chalcopyrite MgSiAs<sub>2</sub> (I-42d, tetragonal), temperature: 300 by DFT-r2SCAN -> lattice thermal conductivity κ<sub>L</sub> in the c direction at room temperature from the phonon BTE with the r2SCAN functional 21.49 W/m·K
BiInP<sub>2</sub>S<sub>6</sub> (R3, rhombohedral) by DFT-r2SCAN -> D<sub>calc</sub> 3.60 g cm⁻³, energy relative to competing phases 100 meV per atom, crystal binding energy relative to isolated atoms 3.27 eV per atom
ScTiRuRh (F-43m), (331) surface by DFT-r2SCAN -> γ<sub>surf</sub> 2.35 J/m²
Cr<sub>2</sub>Ti<sub>2</sub>O<sub>7</sub> (P-1, triclinic) by r²SCAN+U, with HSE06's ε∞ -> ω<sub>max</sub>(Γ) with LO–TO splitting 818 cm^-1, static birefringence 1.56
K5Te (Pmmn) by DFT-r2SCAN -> E<sub>f</sub> -0.52 eV per atom
Ti<sub>2</sub>O<sub>2</sub>N (C2/m, monoclinic) by DFT-r2SCAN -> lowest principal plasma energy 2.19 eV, ratio of the two largest principal plasma energies (smaller/larger) 0.91, solar absorptance of a flat surface 63 %, T<sub>vis</sub> (daylight, 200 nm thick film) 2 %, plasmonic FOM (−Re ε/Im ε) at 555 nm 0.00, optical reflectivity at a wavelength of 555 nm 20 %
NaCa<sub>2</sub>Y<sub>2</sub>AsS<sub>4</sub> (C2/m, monoclinic), carriers: holes by DFT-HSE06 -> hole mass m<sub>h</sub> along the lowest-mass direction with the HSE06 hybrid functional 0.26 m_0, HSE06 hole effective mass along the heaviest direction 2.30 m_0, assured hole density-of-states effective mass (HSE06) 0.85 m_0, HSE06 hole complexity factor 1.7, assured HSE06 complexity factor for holes 1.7, minimum same-k energy spacing between the topmost valence band and the next near the valence band maximum in HSE06 0.79 eV
Mg<sub>2</sub>TaN<sub>3</sub> (Cmc2<sub>1</sub>, orthorhombic) by DFT-r2SCAN -> largest squared coupling factor of the longitudinal thickness mode 15.6 %, d<sub>33</sub>,max 24.9 pC/N, largest e<sub>33</sub> over all crystal orientations 1.57 C m⁻², highest e<sub>31</sub>,f of a substrate-clamped film 1.76 C m⁻², piezoelectric voltage coefficient g<sub>33</sub> along the direction of its maximum 176.0 mV m/N, highest thin-film figure of merit for energy harvesting (e31,f²/ε) 27.9 GPa
2H-MoS<sub>2</sub> by rev-vdW-DF2 -> E<sub>f</sub> -0.96 eV per atom; vs measured: formation enthalpy = -276.1 kJ/mol (single crystal, 298 K)
LiTa<sub>3</sub>O<sub>8</sub> (C2/c, monoclinic), (11-1)-oriented surface by DFT-r2SCAN -> γ<sub>surf</sub> 1.18 J/m²
BaNi<sub>3</sub>P<sub>7</sub> (Imm2, orthorhombic), (112)-oriented surface, NSP calculation by DFT-r2SCAN -> γ<sub>surf</sub> 0.35 J/m²
V2SiAs (P-6m2) by DFT-PBEsol -> magnetic moment per atom 0.00 μB per atom
CsGd2AgS4 (Cmcm) by r²SCAN+rVV10 -> magnetic moment per atom 0.00 μB per atom
Se<sub>11</sub>S (C2, monoclinic) by r²SCAN+rVV10 -> E<sub>f</sub> 0.01 eV per atom
MgNi<sub>3</sub>O<sub>4</sub> (Pm-3m, cubic) by DFT-r2SCAN -> shear modulus 112 GPa, Young's modulus (Y) 284 GPa
Ba<sub>4</sub>ZnGaN<sub>4</sub> (Cmmm, orthorhombic), (001)-oriented surface by r²SCAN+rVV10 -> γ<sub>surf</sub> 0.54 J/m²
ordered Sn<sub>0.5</sub>Ge<sub>0.5</sub>Te (R3m, rhombohedral), temperature: 300 by Boltzmann equation in r²SCAN+rVV10 -> r2SCAN BTE lattice thermal conductivity at room temperature, averaged over x, y and z 3.27 W/m·K, lowest directional κ<sub>L</sub> at room temperature (r2SCAN, phonon BTE) 0.61 W/m·K, r2SCAN Boltzmann-transport lattice thermal conductivity anisotropy (highest/lowest direction) at room temperature 7.51, mean relative phonon linewidth at room temperature (BTE, r2SCAN) 1.57 %, relative coherence contribution to the lattice thermal conductivity at room temperature (BTE, r2SCAN) 1.50 %
YScSe<sub>2</sub> (R-3m, rhombohedral) by DFT-r2SCAN -> E<sub>f</sub> -1.90 eV per atom
Lu<sub>2</sub>UO<sub>6</sub> (C2/c, monoclinic) by DFT-HSE06 -> calculated E<sub>g</sub> (direct) 2.58 eV
Cu<sub>7</sub>Ge<sub>2</sub> (P-62m, hexagonal) by DFT-r2SCAN -> shear modulus 42 GPa, Young's modulus (Y) 114 GPa
ScWO<sub>4</sub> (C2/m, monoclinic), temperature: 300, mass of: Sc, mass: 27.0 by Boltzmann equation in r²SCAN, with Sc's mass set to 27 -> κ<sub>l</sub>,avg (300 K, BTE, r2SCAN, mass of one element modified) 15.28 W/m·K, maximum directional κ<sub>L</sub> at room temperature from the r2SCAN phonon Boltzmann transport equation with one element's mass modified 23.37 W/m·K, lattice thermal conductivity along the least conductive direction at room temperature (BTE, r2SCAN, one element's atomic mass modified) 8.79 W/m·K, ratio of κ<sub>ph</sub> along the most conductive direction to that along the least conductive at room temperature with one element assigned a different mass (Boltzmann transport, r²SCAN meta-GGA) 2.66, mean phonon thermal conductivity of the isotopically pure crystal at room temperature from the Boltzmann transport equation in r2SCAN, with the mass of one element altered 15.34 W/m·K, average frequency-normalised phonon broadening at room temperature from Boltzmann transport in r2SCAN with a modified mass for one element 1.64 %
ScTc<sub>2</sub> (Fd-3m, cubic) by DFT-r2SCAN -> shear modulus 35 GPa, Young's modulus (Y) 98 GPa
Cu<sub>2</sub>HfTa<sub>2</sub>WO<sub>11</sub> (C2/c, monoclinic) by r²SCAN+U -> volume 12.5 Å³/atom
Bi<sub>2</sub>SnS<sub>4</sub> (P6<sub>3</sub>mc, hexagonal) by r²SCAN+rVV10 -> D<sub>calc</sub> 6.14 g cm⁻³, energy relative to competing phases 48 meV per atom, crystal binding energy relative to isolated atoms 3.41 eV per atom